OFR2 predicts that AlGa₂BP₄ in #156 has an enthalpy of formation of -0.32 eV/atom.

r²SCAN predicts that InCdBa₂ in #225 has an enthalpy of formation of -0.45 eV/atom.

HSE06 gives La3Ti3Al2C2 in Fmmm an enthalpy of formation of -0.21 eV/atom.

PBEsol gives antiperovskite PtFe₃N an enthalpy of formation of -0.24 eV/atom.